Simulation summary

Compound  Space group  Case  Method  a-axis length [angstrom]  b-axis length [angstrom]  c lattice constant [angstrom]  Doped-site bond distance d_avg, averaged over the 2 nearest neighbours [angstrom]  Lattice volume change on a per-atom basis [%]
Na2BeS2  C2/c, no. 15  O-on-S substitution, 1 of 12 replaced  HSE06  8.126  11.02  5.419  1.562  -1.996